Computed values

| Crystal | Symmetry | Case | Functional | Remark | Result |
|---|---|---|---|---|---|
| diamond cubic Si | Fd-3m | Zn on Si's site next to interstitial Cr, charge 0, spin 2, about Cs symmetry | DD-PBE0 on HSE06 geometries | - | summed spin population Σρ(Cr) 3.40 electrons; summed spin population Σρ(Si) 0.61 electrons; summed spin population Σρ(Zn) -0.01 electrons |
| amorphous In-Ga oxide (In:Ga = 1:1) | - | O atom (bonded to 1 In and 3 Ga; to 1 In and 2 Ga without the defect; 3.01 Å from the defect) at an O vacancy with one H 2.1 Å away (charge -1; as H on metal; the missing O was bonded to 2 In and 1 Ga; the metals nearest to the vacant site are Ga at 1.6 Å, In at 2.0 Å, In at 2.2 Å, In at 3.7 Å and Ga at 3.7 Å) | LAK on r²SCAN geometries | such values missed their lab check; a learned potential made the glass; it may ionize in a larger cell; metals trap two of the electrons, and in HSE06 such forms are almost never as stable as charge +1 | ¹⁷O quadrupole coupling constant (C_Q) -2.35 MHz |
| Ga-P bond oxidation in an aqueous medium with HO$_2$⁻ as the oxidant (GaP represented by a Ga(OH)$_2$(H$_2$O)-PH$_2$ cluster) | - | 3 further explicit waters, etchant at 1 mol/L, multistep oxidation | ωB97M-V/C-PCM//B3LYP-D4 | this method missed its lab check; probably too high, as this functional overestimates saddles with a long O-O bond; includes the metal's uptake of water; the metal may hold too few waters | ΔG‡(TS1) vs. separated reactants, P-O forms, O-O breaks, 2 H transfers, 25 °C 50.2 kJ mol⁻¹ |
| excess Ti atom dissolved in porous OSG (SiCOH) at two methyl groups per three Si | - | charge +1, Fermi level at mid-gap, mean over cells' lowest sites | HSE06 on r²SCAN geometries | not checked against measurements; the glass is a bond-switching model | solution energy referenced to the isolated Ti atom -3.14 eV |
| 4H-SiC | P6$_3$mc | P–Cl defect pair (P$_\text{Si}$–Cl$_\text{C}$), 4H polytype, charge -1, spin 1/2, on the hexagonal site of C and the quasi-cubic site of Si, about C1 symmetry, nucleus: C with 4 Si at 1.88 to 1.90 Å, 4.42 Å from the atom with the most spin | HSE | - | smallest-magnitude principal value of the ¹³C hyperfine tensor 24.1 MHz; ¹³C hyperfine tensor eigenvalue with the second-largest absolute value 24.2 MHz; A(¹³C) principal value (largest in magnitude) 28.6 MHz; core spin-polarisation contribution to the ¹³C Fermi contact term -0.95 MHz |
| the reaction CH3OH* → CH3O* + H* on Ru(0001) precovered with 1.3 dmbd per nm² | - | 1.59 nm² cell, dmbd: 2,3-dimethylbutadiene | rev-vdW-DF2 | this method missed its lab check on clean surfaces' barriers | activation energy from the adsorbed reactant 0.56 eV; E$_{TS}$ − E(separately adsorbed products) 1.26 eV |
| bare GaAs(110) surface | - | surface As atom (bonded to 3 Ga, and to Pt of the adsorbate; 0.2 Å below the adsorbate-free surface's top heavy atom) beside intact adsorbed Pt(MeCp)Me3, coverage 0.74 per nm² | r²SCAN ΔSCF on r²SCAN+rVV10 geometries | its lab check passed, but had no case like this; partly dissociated, with a bond stretched by over 18%; its calibration, in a metal, may not carry over | BE(As 3d5/2) relative to E$_{vac}$ of the surface prior to adsorption (single-line experimental calibration) 45.75 eV |
| Ge vacancy near the SiO$_2$/Si$_{0.5}$Ge$_{0.5}$(001) interface (Si$_{0.5}$Ge$_{0.5}$ strained to Si) | - | 2.0 Å into the Si0.5Ge0.5 from interface 2, at a site bonded to 1 Ge + 3 Si, Fermi level at the VBM of Si0.5Ge0.5, against Ge | HISS | one site in one model; the defect moves or rebonds away from this site; its rebonding leaves an atom further out short of a bond; not converged with the cell's size; not checked against measurements | E$_f$ (q = -3) 6.09 eV |
| GaN | - | F–B defect pair (F$_\text{N}$–B$_\text{Ga}$), charge +1, spin 1/2, about C1 symmetry, nucleus: N with 4 Ga at 1.93 to 1.95 Å, 1.95 Å from the atom with the most spin | PBEsol on HSE06 geometries | this charge is never the stable one | isotropic hyperfine parameter A$_{iso}$ of ¹⁴N 31.2 MHz; dipolar hyperfine coupling T of ¹⁴N (A∥ = A$_{iso}$ + 2T) 2.66 MHz; ¹⁴N quadrupole coupling constant e²qQ/h -0.02 MHz; Voronoi spin population of the atom 0.065 electrons |
| zinc-blende SiGe | F-43m | C on Si's site next to interstitial H, an ordered alloy, net spin 1 μB at charge 0 and 0 μB at charge -1, in a metastable form at charge -1 | r²SCAN | the same atoms are lower as another defect; such values missed their lab check | full width at half maximum of the emission band at 0 K for hole capture at charge -1 0.13 eV |
| AlN | - | N–Sc defect pair (N$_\text{i}$–Sc$_\text{Al}$), charge +1, spin 1, about Cs symmetry, nucleus: N with 1 N at 1.26 Å, 1 Al at 1.83 Å and 1 Sc at 2.14 Å, part of the defect and with the most spin | DD-PBE0 on HSE06 geometries | - | isotropic hyperfine parameter A$_{iso}$ of ¹⁴N 12.2 MHz; dipolar hyperfine coupling T of ¹⁴N (A∥ = A$_{iso}$ + 2T) -12.9 MHz; ¹⁴N quadrupole coupling constant e²qQ/h -0.93 MHz; Voronoi spin population of the atom 0.916 electrons |
| rhombohedral perovskite LaAlO$_3$ | - | Cr substituting for Al (Cr$_\text{Al}$), net spin 1 μB at charge +2 and 2 μB at charge +1 | r²SCAN | such values missed their lab check | free-to-bound emission linewidth at 0 K (electron capture in charge state +2) 0.50 eV |
| Cu | Fm$\bar{3}$m | substitutional Co-Mn pair (both on Cu sites), 108-site supercell, 4.38 Å apart, on lattice sites 4.37 Å apart, sharing 2 host neighbours, parallel moments | r²SCAN | - | d$_{min}$(Mn-Cu) 2.56 Å; distance of the manganese atom from its nominal lattice position 0.00 Å |
| H_i in a-SnO$_2$ | - | 156-atom sample no. 1 | HSE | a learned potential made the glass; not checked against measurements; the RPA puts such levels lower in energy | energy below the CB edge at which the formation energies of the most stable +1 site and the most stable -1 site cross (hydride only for charge -1) -1.29 eV; CTL (+1/-1) depth from the CBM, most stable site at each charge -0.58 eV |
| aqueous-phase hydrolysis of the Si–O linkage in Si(CH$_3$)(OH)$_2$-OH, a cluster mimicking a low-dielectric-constant organosilicate, with the assistance of H$_3$PO$_4$ | - | 3 further explicit waters, etchant at 1 mol/L, an alternative to the lowest path found, direct path with no adduct | PBE0-D3(BJ)/SMD//B3LYP-D4 | this method missed its lab check | effective activation Gibbs energy at 25 °C (maximum rise above the lowest preceding minimum, reactants included) 84.3 kJ mol⁻¹ |
| gaseous LaEt2(OH) | - | name: diethyl(hydroxo)lanthanum | ωB97M-V//ωB97X-D3(BJ) | - | carbon 2p content of the orbital vacated by vertical electron removal 67 %; lanthanum 5d content of the orbital vacated by vertical electron removal 14 %; hydrogen 1s content of the orbital vacated by vertical electron removal 8 %; RMS radius of the orbital vacated by vertical ionization 1.6 Å |
| AlH$_2$–N(CH$_3$)$_3$ bond cleavage in adsorbed AlH$_2$(N(CH$_3$)$_3$), leaving AlH$_2$* and N(CH$_3$)$_3$*, on the Al/Ru-terminated (110) surface of RuAl | - | - | harmonic transition-state theory on optB88-vdW//rev-vdW-DF2 | the same calculation in rev-vdW-DF2 missed its lab check on barriers | log10 k$_{fwd}$ (s⁻¹) at 200 °C -3.2; log10 k$_{fwd}$ (s⁻¹) at 300 °C -0.4; log10 k$_{fwd}$ (s⁻¹) at 400 °C 1.5; log10 of the site-normalized backward rate constant in s⁻¹ at unit coverages, 300 °C 3.2 |
| corundum (Al$_2$O$_3$) | - | Be substituting for Al (Be$_\text{Al}$), charge 0, spin 1/2, about C1 symmetry, nucleus: O with 3 Al at 1.87 to 2.00 Å, with the most spin | PBEsol on HSE06 geometries | - | isotropic part of the ¹⁷O hyperfine tensor -24.7 MHz; A$_{dip}$(¹⁷O) (A∥ = A$_{iso}$ + 2A_dip) -84.0 MHz; ¹⁷O quadrupole coupling constant -7.91 MHz; Voronoi spin population of the atom 0.544 electrons |
| α-cristobalite SiO$_2$(101) with a single-silanol density of 4.9 nm⁻² | - | band of the O-H stretch of hydrogen-bonded OH bonded to Si (one mode per cell) at the reacting site before the step O-Ru(C5H5)* + H2O → O-Ru(OH)* + CpH (earlier: RuCp2 binds at O-H and loses Cp as CpH), 1.6 nm² cell | GGA-PBEsol | - | average length of the stretching bonds 0.996 Å |
| amorphous indium gallium zinc oxide with an atomic ratio of In:Ga:Zn = 1:3:2 | - | Zn atom (bonded to 4 O; 2.44 Å from the defect) at interstitial H (charge +1; as a hydroxyl; nearest metals Ga at 2.3 Å, Zn at 2.4 Å, Zn at 2.4 Å, Ga at 2.7 Å and Zn at 2.7 Å) | r²SCAN | such values missed their lab check; a learned potential made the glass | ⁶⁷Zn NMR quadrupolar coupling parameter C_Q -24.8 MHz; EFG tensor asymmetry 0.61 |
| metal-ferroelectric-metal stack of (001)-oriented Pca2_1 HfO$_2$ and Ni-terminated NiSi$_2$(001) at zero bias | - | 8 cation planes thick, fluorite-type NiSi2 strained to fit the film, abrupt single-domain model, polarization counted from cubic fluorite | PBEsol on r²SCAN+rVV10 geometries | the same calculation in r2SCAN+rVV10 missed its lab check; the electrode is strained by up to 6.7%; includes any change in the interface's bonding | ferroelectric modulation of the electron barrier height (polarisation away from minus towards the electrode) -0.50 eV |
| Pd in place of one Ni atom 2.0 Å below the ferromagnetic Ni(111) surface | - | - | rev-vdW-DF2 | - | Δz of Pd from the topmost clean-surface atoms (positive outward) -1.94 Å; displacement Δr of Pd from its nominal lattice site 0.06 Å; shortest d(Pd–Ni) 2.50 Å; Bader effective charge of Pd -0.28 e; Δm of the slab -0.2 Bohr magnetons; maximum atomic displacement d$_{max}$ in the host 0.12 Å |
| reaction Rh(EtCp)(cod)* + O* → Rh(cyclo[C(CHCH3)CHCHCHCH])(cod)* + OH* on Rh(100) | - | cod: 1,5-cyclooctadiene | rev-vdW-DF2 | this method missed its lab check; an adsorbed state has a lower form, perhaps behind a barrier | transition-state energy relative to the separately adsorbed reactants 0.75 eV |
| Ta | Im-3m | randomly placed W atoms on Ta sites, 12.0 per 100 lattice sites | GGA-PBEsol | - | shortest W–W distance 2.75 Å; shortest W–Ta distance 2.75 Å; shortest Ta–Ta distance 2.78 Å |